{"compound": "cubic Li2Te(110)/cubic ScAuSn(110) stack", "method": "r2SCAN+rVV10", "W_sep [J/m^2]": 1.17, "shortest nearest-neighbor distance across the interface [Å]": 2.80, "interfacial dipole energy [eV]": -1.15}
{"compound": "orthorhombic PtGe(011)/hexagonal BeO(10-10) stack", "method": "r2SCAN+rVV10", "remark": "this method failed a lab check: work of separation", "W_sep [J/m^2]": 0.547}
{"compound": "orthorhombic YSi(001)/orthorhombic NiSi(011) stack", "method": "r2SCAN+rVV10", "W_sep [J/m^2]": 2.59, "shortest nearest-neighbor distance across the interface [Å]": 2.27, "contact potential difference Φ(YSi) − Φ(NiSi) [eV]": -1.57}
{"compound": "HfO2(010) [Pbca]/monoclinic La2Si2O7(011) stack", "method": "r2SCAN+rVV10", "W_sep [J/m^2]": 1.04, "shortest nearest-neighbor distance across the interface [Å]": 1.99, "interfacial dipole energy [eV]": 1.72}
{"compound": "hexagonal TaS2(0001)/orthorhombic NiSb2(010) stack", "method": "r2SCAN+rVV10", "W_sep [J/m^2]": 0.550, "shortest nearest-neighbor distance across the interface [Å]": 2.62, "contact potential difference Φ(TaS2) − Φ(NiSb2) [eV]": 1.48}
{"compound": "MAX-phase Ti2GaN", "method": "r2SCAN", "theoretical density [g/cc]": 5.78, "signed distance to the hull of all other phases (positive above) [meV per atom]": -41, "cohesive energy [eV/atom]": 5.57, "electronic density of states at the Fermi level N(EF) [per eV per atom]": 0.41, "measured": "density = 5.75 g/cm³ (hexagonal, from lattice parameters)"}
{"compound": "P-3m1 MgCl2(0001) on P63/mmc LaSeF(0001)", "method": "r2SCAN+rVV10", "W_sep [J/m^2]": 0.134, "shortest nearest-neighbor distance across the interface [Å]": 2.79, "interfacial dipole energy [eV]": -0.0406}
{"compound": "W(110) in contact with V2C(110)", "method": "r2SCAN+rVV10", "W_sep [J/m^2]": 4.76, "work of adhesion (limited to the metal's work of cohesion) [J/m^2]": 4.76, "equilibrium wetting angle θeq [deg]": 77.5, "metal–substrate distance [Å]": 1.88}
{"compound": "monolayer GaTe on Ru(10-11)", "method": "r2SCAN+rVV10 with HSE06 band edges", "remark": "this method failed a lab check: a barrier's change between two contacts, against spectra", "n-type Schottky barrier [eV]": 0.756, "p-type Schottky barrier [eV]": 1.37}
{"compound": "Mg on amorphous Al2O3", "method": "r2SCAN", "remark": "a learned potential made the glass", "work function Φ of the detached electrode [eV]": 3.62}
{"compound": "NaCa2IO6", "space_group": "P21/c", "system": "partner: Ag(111)", "method": "r2SCAN", "r2SCAN work of adhesion to Ag(111) [J/m^2]": 0.30, "Wad/W_coh with Ag(111) (r2SCAN)": 0.17, "γ_int with Ag(111) (r2SCAN) [J/m^2]": 1.49}
{"compound": "cubic NaCl(100)/tetragonal CdZnTe2(001) [zincblende (100)] stack", "method": "r2SCAN+rVV10", "W_sep [J/m^2]": 0.219, "shortest nearest-neighbor distance across the interface [Å]": 2.58, "interfacial dipole energy [eV]": -1.06}
{"compound": "trigonal CaI2(0001)/cubic BaF2(111) stack", "method": "r2SCAN+rVV10", "W_sep [J/m^2]": 0.256, "shortest nearest-neighbor distance across the interface [Å]": 3.61, "interfacial dipole energy [eV]": 0.0209}
{"compound": "T2-Ta5SiB2(114) surface", "method": "r2SCAN", "surface energy γ [J/m^2]": 3.18}
{"compound": "cubic CoSi2(111)/cubic C(111) contact, coincidence cell 2", "method": "r2SCAN+rVV10 with HSE06 band edges", "remark": "this method failed a lab check: a barrier's change between two metals on one substrate", "n-type Schottky barrier [eV]": 4.42, "p-type Schottky barrier [eV]": 0.883}
{"compound": "cubic Na2O(110)/hexagonal CuAlO2(10-10) stack", "method": "r2SCAN+rVV10", "W_sep [J/m^2]": 1.13, "shortest nearest-neighbor distance across the interface [Å]": 1.84, "interfacial dipole energy [eV]": -2.77}
{"compound": "film of WC on GaP(001)", "method": "r2SCAN with HSE06 band edges", "remark": "this method failed a lab check: a barrier's change between two contacts on one III–V crystal; this method failed a lab check: a barrier's change between two nitrides or other such compounds on Si or Ge", "n-type Schottky barrier [eV]": 1.12, "p-type Schottky barrier [eV]": 1.11}
{"compound": "GaAs0.625Sb0.375/In0.75Al0.25As on In0.375Al0.625As(001)", "method": "HSE06+SOC", "electron barrier from GaAs0.625Sb0.375 into In0.75Al0.25As [eV]": -0.236, "hole barrier from GaAs0.625Sb0.375 into In0.75Al0.25As [eV]": 0.362, "calculated band gap of GaAs0.625Sb0.375 [eV]": 0.766, "calculated band gap of In0.75Al0.25As [eV]": 0.892}
{"compound": "orthorhombic SiSe2(110)/tetragonal Bi2O2Se(103) stack", "method": "r2SCAN+rVV10", "W_sep [J/m^2]": 0.240, "shortest nearest-neighbor distance across the interface [Å]": 2.70, "interfacial dipole energy [eV]": -0.0723}
{"compound": "In0.8125Ga0.1875As0.875Sb0.125/In0.125Al0.875As0.125Sb0.875 on InAs(001)", "method": "HSE06+SOC", "electron barrier from In0.8125Ga0.1875As0.875Sb0.125 into In0.125Al0.875As0.125Sb0.875 [eV]": 1.34, "hole barrier from In0.8125Ga0.1875As0.875Sb0.125 into In0.125Al0.875As0.125Sb0.875 [eV]": -0.107, "calculated band gap of In0.8125Ga0.1875As0.875Sb0.125 [eV]": 0.177, "calculated band gap of In0.125Al0.875As0.125Sb0.875 [eV]": 1.41}
{"compound": "hexagonal ZnO(11-20)/monoclinic AlGa3N4(010) [wurtzite (11-20)] stack", "method": "r2SCAN+rVV10", "W_sep [J/m^2]": 3.75, "shortest nearest-neighbor distance across the interface [Å]": 1.82, "interfacial dipole energy [eV]": -0.189}
{"compound": "hexagonal Zr(0001)/hexagonal Zr2InN(0001) stack", "method": "r2SCAN+rVV10", "W_sep [J/m^2]": 3.95, "shortest nearest-neighbor distance across the interface [Å]": 3.26, "contact potential difference Φ(Zr) − Φ(Zr2InN) [eV]": -0.209}
{"compound": "MnP-type NiSi", "space_group": "Pnma", "method": "r2SCAN", "theoretical density [g/cc]": 6.06, "signed distance to the hull of all other phases (positive above) [meV per atom]": -28, "cohesive energy [eV/atom]": 5.14, "electronic density of states at the Fermi level N(EF) [per eV per atom]": 0.25, "measured": "density = 5.86 g/cm³ (B31 (MnP type))"}
{"compound": "hexagonal BN(0001)/rhombohedral MgCN2(01-12) stack", "method": "r2SCAN+rVV10", "W_sep [J/m^2]": 0.327, "shortest nearest-neighbor distance across the interface [Å]": 3.07, "interfacial dipole energy [eV]": -0.118}